DFT results

the gas-phase reaction Al(dmap)(CH3)2 → Al(CH3N(CH3)CHCH(CH3)O)(CH3) + CH4, dmap: 1-dimethylamino-2-propoxide by PBE0-D3(BJ) → magnitude of the transition state's imaginary frequency 715 cm-1, C-H distance in the transition state (breaking bond) 1.78 Å, Al-C distance in the transition state (breaking bond) 2.248 Å, C-H distance in the transition state (forming bond) 1.263 Å
V_O + H near the interface of a-HfO2 on a-InGa3Zn2O8, 1.4 Å into the a-InGa3Zn2O8 from interface 1 by r2SCAN meta-GGA (remark: one site in one model; one charge is only metastable; the glass itself may hold the carrier; the passivant doesn't stay bonded at the defect; includes a wider rearrangement of the stack; its depth differs with its charge; the same calculation in HSE06 missed its lab check) → transition level above valence band of amorphous InGa3Zn2O8 (+3/+1) 2.31 eV
La2CCl (R-3m), r²SCAN geometry by r2SCAN + Boltzmann transport with a constant mean free path (remark: not checked against measurements) → transverse orbital magnetoresistance Δρ/ρ (averaged over three axes, with field times mean free path at 100 T nm) 0.30 %, transverse orbital magnetoresistance Δρ/ρ (averaged over three axes, with field times mean free path at 1000 T nm) 17 %, longitudinal orbital magnetoresistance Δρ/ρ (averaged over three axes, with field times mean free path at 100 T nm) 0.12 %, longitudinal orbital magnetoresistance Δρ/ρ (averaged over three axes, with field times mean free path at 1000 T nm) 5.8 %
clean (110)-oriented RuAl surface, C atom (bonded to 3 H and N; one of 4 alike) of intact adsorbed SiH2(NMe2)2, adsorbed at a surface density of 1.00 × 10¹⁴ per cm² by r2SCAN+rVV10 (remark: at best metastable, as a reacted form is lower) → shortest bond length C-H 1.09 Å, longest bond length C-H 1.10 Å, bond length C-N 1.46 Å, height above the adsorbate-free surface's top heavy atom 2.9 Å
cubic SrTiO3 (Pm-3m), interstitial As by r2SCAN meta-GGA → Bader charge of the As atom (defect charge +5) 2.65 e, Bader charge of the As atom (defect charge +3) 1.69 e, Bader charge of the As atom (defect charge -1) -0.06 e
amorphous form of InGaZnO4, In atom (bonded to 5 O; 3.89 Å from the defect) at an O vacancy holding one H (charge +1; as H on metal; the missing O was bonded to 1 Ga and 3 Zn; nearest metals Zn at 1.8 Å, Zn at 1.9 Å, Zn at 2.6 Å, Ga at 3.0 Å and In at 3.4 Å) by LAK on r2SCAN geometries (remark: such values missed their lab check, which had only other elements; a learned potential made the glass) → quadrupole coupling C_Q of ¹¹⁵In 258 MHz
gaseous Co(acac)⁺, cation of: (acetylacetonato)cobalt by ωB97M-V//ωB97X-D3(BJ) → ground-state spin multiplicity 4
the gas-phase dissociative ionization e⁻ + TiHCl → TiH⁺ + Cl + 2 e⁻ by ωB97M-V//ωB97X-D3(BJ) (remark: not checked against measurements) → thermochemical threshold energy at 0 K 11.40 eV
shorted PbTiO3 FeCAP (P4mm phase, (001) orientation) with RuO2-terminated SrRuO3(001) on both sides, thickness 17 cation planes, terminated by PbO, in-plane biaxial strain -1%, SrRuO3 in the cubic perovskite structure strained to match the ferroelectric, abrupt junctions, single-domain state by PBEsol on r2SCAN+rVV10 geometries (remark: the same calculation in HSE06 missed its lab check; sensitive to spin; carriers spilled into the film in r2SCAN+rVV10, so barriers and fields reflect a pinned band edge, not the interface) → electron barrier (interface that the polarization points away from) 1.10 eV, electron barrier (interface that the polarization points toward) -0.22 eV, hole barrier (interface that the polarization points away from) 0.55 eV, hole barrier (interface that the polarization points toward) 1.87 eV
S in place of one Al atom in the top plane of the Al-terminated Al3Ta(110) surface by BEEF-vdW on rescaled rev-vdW-DF2 geometries (remark: the same calculation in rev-vdW-DF2 missed its lab check on pure metals) → substitution energy (S taken from gaseous H2S minus H2, Al returned to solid Al) -0.09 eV, segregation energy (from the like site 5.3 Å deep, negative if this site is favored) -1.95 eV
gaseous Zr(NH2), name: amidozirconium by PBE0-D3(BJ)//ωB97X-D3(BJ) (remark: not checked against measurements; a ground state's spin is unsure; not a one-electron transition, so may not be a spectrum's first strong band) → vertical electron affinity 0.51 eV
Pca2₁ HfO2 with 3.12% Ba on cation sites, compensated by vacancies on 1.56% of O sites, film orientation (001), biaxial strain +3%, alloy model: one Hf31BaO63 SQS, domain state: single, tensor axes: 1 = long axis, 3 = P direction from the fluorite reference by r2SCAN+rVV10 (remark: not checked against measurements) → piezoelectric constant d33,f of a clamped film (along its normal) -11.18 pm/V